Simulation summary

1. adlayer of EtCp on Ni-terminated δ-Ni2Si(100) (axes b < a < c), periodic surface cell of 1.05 square nanometres: optB88-vdW//rev-vdW-DF2 (remark: not checked against measurements) adsorbate formation energy averaged over the layer, 1.0 nm⁻², with chemical potentials set by CH$_{4}$(g) and H$_{2}$(g) 5.40 eV, adsorbate formation energy averaged over the layer, 1.9 nm⁻², with chemical potentials set by CH$_{4}$(g) and H$_{2}$(g) 5.51 eV, adsorbate formation energy averaged over the layer, 2.9 nm⁻², with chemical potentials set by CH$_{4}$(g) and H$_{2}$(g) 5.88 eV, adsorbate formation energy averaged over the layer, 3.8 nm⁻², with chemical potentials set by CH$_{4}$(g) and H$_{2}$(g) 6.26 eV, adsorbate formation energy averaged over the layer, 4.8 nm⁻², with chemical potentials set by CH$_{4}$(g) and H$_{2}$(g) 6.65 eV
2. monoclinic hafnium oxide, gold interstitial, charge 0, spin 1/2, about C1 symmetry, nucleus: Au with 3 O at 2.17 to 2.35 Å and 4 Hf at 2.59 to 2.81 Å, part of the defect and with the most spin: HSE06 (remark: this charge is never the stable one) Voronoi atomic spin population ρ 0.289 electrons, integrated s spin density inside the atomic PAW sphere 0.232 electrons, atomic p spin population ρ$_{p}$ (PAW sphere) 0.014 electrons, integrated d spin density inside the atomic PAW sphere 0.010 electrons